DFT results

r2SCAN+rVV10 with HSE06 band edges gives the interface between Cd(0001) and YOF(0001) a φBn of 2.62 eV.

r2SCAN+rVV10 with HSE06 band edges predicts that the TmAu(110)/rhombohedral BaTiO₃(112̄0) interface (remark: this method failed a lab check: a barrier's change between two metals on one substrate; 4f levels left out) has a φBn of 0.202 eV and a φBp of 3.46 eV.

r2SCAN+rVV10 with HSE06 band edges predicts that the interface between Ni(001) and Sr-ended SrZrO₃(101) has a φBn of 2.03 eV.

r2SCAN+rVV10 with HSE06 band edges predicts that the Cu(111)/Ba₄Ta₂O₉(0001) interface (remark: this method failed a lab check: a barrier's change between two metals on one substrate) has a φBn of 4.76 eV and a φBp of 0.844 eV.

r2SCAN+rVV10 with HSE06 band edges gives the MoP(101̄0)/triclinic HfZrO₄(001) [baddeleyite (001)] interface, lattice match 2 (remark: this method failed a lab check: a barrier's change between two metals on one substrate) a φBn of 2.19 eV and a φBp of 3.18 eV.

r2SCAN+rVV10 with HSE06 band edges gives the CuAl₂(110)/hexagonal CdSe(101̄0) interface (remark: this method failed a lab check: a barrier's change between two metals on one substrate) a φBn of -0.129 eV and a φBp of 1.59 eV.

r2SCAN+rVV10 with HSE06 band edges predicts that the Ni₅Ge₃(100)/BaS(100) interface (remark: this method failed a lab check: a barrier's change between two metals on one substrate) has a φBn of 1.17 eV and a φBp of 1.90 eV.

r2SCAN+rVV10 with HSE06 band edges predicts that P4/mmm CoPt(001) on P4/nmm WO3(001) (remark: this method failed a lab check: a barrier's change between two metals on one substrate) has a φBn of -0.973 eV and a φBp of 2.64 eV.

r2SCAN with HSE06 band edges predicts that CaGe2 on InP(110) (remark: this method failed a lab check: a barrier's change between two contacts on one III–V crystal; this method failed a lab check: a barrier's change between two nitrides or other such compounds on Si or Ge) has a φBn of 0.0259 eV and a φBp of 1.31 eV.

r2SCAN+rVV10 with HSE06 band edges gives monolayer WS2 on NiTe2 (remark: this method failed a lab check: a barrier's change between two contacts, against spectra) a φBn of 0.842 eV and a φBp of 1.22 eV.

r2SCAN+rVV10 with HSE06 band edges gives the TiN(100)/KHoS₂(101̄4) interface (remark: this method failed a lab check: a barrier's change between two metals on one substrate; 4f levels left out) a φBn of 0.494 eV and a φBp of 2.69 eV.

r2SCAN+rVV10 with HSE06 band edges predicts that the LaSn₃(100)/AlN(101̄0) interface (remark: this method failed a lab check: a barrier's change between two metals on one substrate) has a φBn of 2.64 eV and a φBp of 3.00 eV.

r2SCAN+rVV10 with HSE06 band edges predicts that the Os(101̄0)/NbBO₄(110) interface (remark: this method failed a lab check: a barrier's change between two metals on one substrate) has a φBn of 0.493 eV and a φBp of 3.81 eV.

r2SCAN+rVV10 with HSE06 band edges predicts that Cmcm ScGe2(010) on I4/mmm Sr3Ti2O7(001) (remark: this method failed a lab check: a barrier's change between two metals on one substrate) has a φBn of 0.0585 eV and a φBp of 3.39 eV.

r2SCAN+rVV10 with HSE06 band edges gives Fm-3m Ir2P(110) on P42/mnm SnO2(110) (remark: this method failed a lab check: a barrier's change between two metals on one substrate) a φBn of -0.0361 eV and a φBp of 2.89 eV.

r2SCAN+rVV10 with HSE06 band edges gives the CoAl(110)/AlAs(110) interface (remark: this method failed a lab check: a barrier's change between two metals on one substrate) a φBn of 0.396 eV and a φBp of 1.58 eV.

r2SCAN+rVV10 with HSE06 band edges gives the TiC(100)/InGaAs₂(100) [zincblende (110)] interface (remark: this method failed a lab check: a barrier's change between two metals on one substrate) a φBn of -0.430 eV and a φBp of 0.989 eV.

r2SCAN+rVV10 with HSE06 band edges gives the Pd₂Si(101̄0)/CsS(011) interface (remark: this method failed a lab check: a barrier's change between two metals on one substrate) a φBn of 2.22 eV and a φBp of 0.483 eV.

r2SCAN+rVV10 with HSE06 band edges gives the interface between Ru(0001) and NaF(110) a φBn of 3.83 eV.

r2SCAN+rVV10 with HSE06 band edges gives Im-3m W(110) on Pnma CaSnO3(010), fit 3 (remark: this method failed a lab check: a barrier's change between two metals on one substrate) a φBn of 0.978 eV and a φBp of 3.23 eV.

r2SCAN+rVV10 with HSE06 band edges gives the NbRh₃(100)/CaZnF₄(001) interface (remark: this method failed a lab check: a barrier's change between two metals on one substrate) a φBn of 2.85 eV and a φBp of 4.97 eV.

r2SCAN+rVV10 with HSE06 band edges gives the NbSe₂(0001)/Ba₂ZrS₄(001) interface (remark: this method failed a lab check: a barrier's change between two metals on one substrate) a φBn of 0.898 eV and a φBp of 0.464 eV.

r2SCAN+rVV10 with HSE06 band edges predicts that the Cu(111)/PrCuS₂(001) interface (remark: this method failed a lab check: a barrier's change between two metals on one substrate; 4f levels left out) has a φBn of 0.908 eV and a φBp of 1.15 eV.

r2SCAN+rVV10 with HSE06 band edges gives the Ag(100)/Cu₃TaS₄(100) interface, lattice match 4 (remark: this method failed a lab check: a barrier's change between two metals on one substrate) a φBn of 0.851 eV and a φBp of 2.00 eV.

r2SCAN+rVV10 with HSE06 band edges predicts that TaN(100)/monolayer MoSSe (Se side down) (remark: this method failed a lab check: a barrier's change between two contacts, against spectra) has a φBn of 0.453 eV and a φBp of 1.49 eV.

r2SCAN+rVV10 with HSE06 band edges predicts that the NbAs(103)/NdAlO₃(112̄0) interface (remark: this method failed a lab check: a barrier's change between two metals on one substrate; 4f levels left out) has a φBn of 2.00 eV and a φBp of 3.67 eV.

r2SCAN+rVV10 with HSE06 band edges predicts that VSe₂/monolayer TiS₃ (remark: this method failed a lab check: a barrier's change between two contacts, against spectra) has a φBn of 0.504 eV and a φBp of 0.612 eV.

r2SCAN+rVV10 with HSE06 band edges gives the TiC(100)/CdZnTe₂(112) [zincblende (110)] interface (remark: this method failed a lab check: a barrier's change between two metals on one substrate) a φBn of 1.31 eV and a φBp of 0.216 eV.

r2SCAN+rVV10 with HSE06 band edges predicts that the interface between Cr(110) and ZrSiO₄(100) has a φBn of 1.79 eV.

r2SCAN+rVV10 with HSE06 band edges predicts that the Cu₃Ge(001)/KBrO₃(112̄0) interface (remark: this method failed a lab check: a barrier's change between two metals on one substrate) has a φBn of 1.29 eV and a φBp of 3.49 eV.

r2SCAN+rVV10 with HSE06 band edges predicts that I4/mmm MoSi2(001) on Ia-3 Mg3P2(100), fit 2 (remark: this method failed a lab check: a barrier's change between two metals on one substrate) has a φBn of 0.816 eV and a φBp of 1.41 eV.

r2SCAN+rVV10 with HSE06 band edges gives the Al(111)/MgBr₂(0001) interface (remark: this method failed a lab check: a barrier's change between two metals on one substrate) a φBn of 1.47 eV and a φBp of 3.99 eV.